Computed values

According to transition-state theory on optB88-vdW//r2SCAN+rVV10, the reaction Ru(EtCp)(NC4H4) → Ru(EtCp)* + NC4H4* (Ru(EtCp)(NC4H4) = (ethylcyclopentadienyl)(pyrrolyl)ruthenium) at a full inhibitor layer of aniline (bound by aniline → C6H6N* + ½ H2; 1.9 per nm²), less one molecule per cell, on pristine Ru(0001) (1.57 nm² supercell, gas pressure 10 Pa) (remark: not checked against measurements; the product can fall back, so it assumes a further step that takes 1 s; with estimated vibrations) has a log10 of the net rate per site in s⁻¹ at 150 °C, ignoring competing reactions of -6.6, a log10 of the net rate per site in s⁻¹ at 250 °C, ignoring competing reactions of -5.2 and a log10 of the net rate per site in s⁻¹ at 350 °C, ignoring competing reactions of -4.2.